With r2SCAN, we obtain for Co$_6$TaZrSc$_4$ in #139 a density of states within about 0.4 eV of the Fermi energy of 0.405 states/eV per atom, a degree of spin polarisation around E$_F$ of 51.03 %, a Voigt–Reuss–Hill shear modulus of 74.20 GPa, a Young's modulus (Voigt–Reuss–Hill average) of 185.3 GPa, an elastic tensor component C$_{11}$ of 227.9 GPa and an elastic tensor component C$_{12}$ of 83.27 GPa.
With r2SCAN+SOC, we obtain for HfNbTaTiC4 in P-1 a density of states within about 0.4 eV of the Fermi energy of 0.277 states/eV per atom.
Calculations on ordered Hf$_{0.5}$Zr$_{0.5}$Fe$_2$ in #164 with HSE06 yield a density of states within about 0.4 eV of the Fermi energy of 0.327 states/eV per atom, a degree of spin polarisation around E$_F$ of 32.10 % and a largest atomic spin magnetic moment of 2.981 μ_B.
Calculations on IrCo2PdGa4 in C2/m (C2/m order) with HSEsol yield a density of states within about 0.4 eV of the Fermi energy of 0.261 states/eV per atom, a degree of spin polarisation around E$_F$ of -3.04 % and a largest atomic spin magnetic moment of 1.649 μ_B.
With PBEsol, we obtain for Al$_4$Ag$_3$IrTa$_4$ in #38 (P = 10 GPa) a density of states within about 0.4 eV of the Fermi energy of 0.544 states/eV per atom.
Calculations on MnFe15 in Pm-3m with PBEsol yield a density of states within about 0.4 eV of the Fermi energy of 0.990 states/eV per atom, a degree of spin polarisation around E$_F$ of 37.23 % and a largest atomic spin magnetic moment of 2.319 μ_B.
With HSE06, we obtain for Ti12Cu3Ni in I4/mmm (+2% uniaxial strain along [110], other dimensions held) a density of states within about 0.4 eV of the Fermi energy of 0.723 states/eV per atom, an E$_{strain}$ of 3.702 meV per atom and a uniaxial stress (+ tensile, − compressive) of 3.753 GPa.
With MS2, we obtain for Sn9Si7 in P3m1 (+0.75% biaxial strain in the (0001) plane) a density of states within about 0.4 eV of the Fermi energy of 0.140 states/eV per atom.
With r2SCAN+rVV10, we obtain for Sb2As2Te3 in Pm (at 6 GPa) (remark: doubtful: the k-mesh, or the interpolation on it, may be too coarse) a density of states within about 0.4 eV of the Fermi energy of 0.194 states/eV per atom.
Calculations on NbTe$_3$ in #11 with r2SCAN+D3(BJ) yield a density of states within about 0.4 eV of the Fermi energy of 0.470 states/eV per atom.
With LDA, we obtain for Pt$_3$Pd$_5$V$_4$ in #5 (+4.5% (001) biaxial strain) a density of states within about 0.4 eV of the Fermi energy of 0.891 states/eV per atom.
Calculations on Li3MgCr2Pd18 in I4mm with PBEsol (remark: not the ground state) yield a density of states within about 0.4 eV of the Fermi energy of 1.033 states/eV per atom, a degree of spin polarisation around E$_F$ of 20.82 % and a largest atomic spin magnetic moment of 2.790 μ_B.
With vdW-DF2, we obtain for Zn$_3$Pb$_3$S$_2$Te$_4$ in #99 a density of states within about 0.4 eV of the Fermi energy of 0.339 states/eV per atom.
Calculations on CdAl$_5$Fe in #40 with PBEsol yield a density of states within about 0.4 eV of the Fermi energy of 0.339 states/eV per atom.
With mTASK, we obtain for In$_8$IrCu$_3$ in #221 (P = 3 GPa) (remark: doubtful) a density of states within about 0.4 eV of the Fermi energy of 0.357 states/eV per atom.
With r2SCAN, we obtain for Pt$_4$Zr$_2$HfGe$_4$ in #71 (P = 4 GPa) (remark: doubtful: the average over energy may be far from the value at the Fermi level itself, and can even change the other way) a density of states within about 0.4 eV of the Fermi energy of 0.299 states/eV per atom.
With HSE06, we obtain for Sn$_2$Cu$_4$Sr in #140 (biaxially strained by +2.4% in the (001) plane, cell otherwise fixed) a density of states within about 0.4 eV of the Fermi energy of 0.255 states/eV per atom and a direction-averaged in-plane stress σ$_{ip}$ (positive for tension) of 3.606 GPa.
Calculations on Cd$_6$Se$_5$Te in #164 with r2SCAN yield a density of states within about 0.4 eV of the Fermi energy of 0.140 states/eV per atom.
With PBEsol, we obtain for Fe$_2$RhOsLa$_4$Si$_8$ in #8 (+1.5% (001) biaxial strain) a density of states within about 0.4 eV of the Fermi energy of 0.542 states/eV per atom, an E$_{strain}$ of 6.015 meV per atom and a direction-averaged in-plane stress σ$_{ip}$ (positive for tension) of 3.608 GPa.
Calculations on Hf$_3$WS$_4$Se$_4$ in #160 with WC yield a density of states within about 0.4 eV of the Fermi energy of 0.382 states/eV per atom.
With HSE06, we obtain for W$_2$Zr in #194 a density of states within about 0.4 eV of the Fermi energy of 0.378 states/eV per atom, a Voigt–Reuss–Hill shear modulus of 96.86 GPa, a Young's modulus (Voigt–Reuss–Hill average) of 254.7 GPa, an elastic tensor component C$_{11}$ of 380.5 GPa, an elastic tensor component C$_{12}$ of 157.2 GPa and an elastic tensor component C$_{13}$ of 156.5 GPa.
With PBEsol, we obtain for Ni$_4$Pt$_2$CoFe in #115 a density of states within about 0.4 eV of the Fermi energy of 1.198 states/eV per atom, a degree of spin polarisation around E$_F$ of -44.27 % and a largest atomic spin magnetic moment of 2.872 μ_B.
Calculations on In$_4$Al$_2$N$_3$As$_3$ in #38 with BEEF-vdW yield a density of states within about 0.4 eV of the Fermi energy of 0.203 states/eV per atom.
With LDA, we obtain for AlW$_2$TiC$_2$ in #194 a density of states within about 0.4 eV of the Fermi energy of 0.413 states/eV per atom.
Calculations on Mn2Ga2AlIn in Pmm2 (Pmm2 order with 100% unlike pairs) with r2SCAN yield a density of states within about 0.4 eV of the Fermi energy of 0.478 states/eV per atom, a degree of spin polarisation around E$_F$ of -21.98 % and a largest atomic spin magnetic moment of 2.777 μ_B.
Calculations on Al$_4$NiCo$_5$Mo$_2$ in #139 with OFR2 yield a density of states within about 0.4 eV of the Fermi energy of 0.641 states/eV per atom.
With r2SCAN+D3(BJ), we obtain for ordered HfS$_{1.25}$Te$_{0.75}$ in #156 a density of states within about 0.4 eV of the Fermi energy of 0.234 states/eV per atom.
With LDA, we obtain for WCr2PtC in P4/mmm (-0.5% biaxial strain in the (001) plane) a density of states within about 0.4 eV of the Fermi energy of 0.984 states/eV per atom and a largest atomic spin magnetic moment of 0.875 μ_B.
With HSE06, we obtain for Ti4PtNiAl6 in Imm2 (+1% biaxial strain in the (001) plane, other dimensions held) a density of states within about 0.4 eV of the Fermi energy of 0.469 states/eV per atom, an E$_{strain}$ of 2.967 meV per atom and a direction-averaged in-plane stress σ$_{ip}$ (positive for tension) of 3.016 GPa.
With MS2, we obtain for VTa$_2$HfO$_8$ in #21 (P = 6 GPa) a density of states within about 0.4 eV of the Fermi energy of 0.222 states/eV per atom, a degree of spin polarisation around E$_F$ of 76.43 % and a largest atomic spin magnetic moment of 2.318 μ_B.
With LAK, we obtain for Cr$_5$CuSe$_8$ in #216 a density of states within about 0.4 eV of the Fermi energy of 0.267 states/eV per atom, a degree of spin polarisation around E$_F$ of 91.05 % and a largest atomic spin magnetic moment of 3.565 μ_B.
With r2SCAN, we obtain for RhCoW$_2$ in #1 (ordering with P1 symmetry, 50% of pairs unlike) a density of states within about 0.4 eV of the Fermi energy of 0.790 states/eV per atom.